At the DFT-r2SCAN level, In8Pb2AsP3 in Pm shows a mean bond length between the Pb site and its 6 nearest neighbours of 3.239 Å. At the DFT-PBEsol level, ordered Pb2Se2.5S0.5 in C2/m shows a mean bond length between the Pb site and its 6 nearest neighbours of 3.011 Å. According to DFT-r2SCAN, PbScAuSe3 in P21/m has a mean bond length between the Pb site and its 6 nearest neighbours of 3.143 Å. According to DFT-r2SCAN, Pb2Sb2Te3S2 in Cm has a mean bond length between the Pb site and its 6 nearest neighbours of 3.136 Å.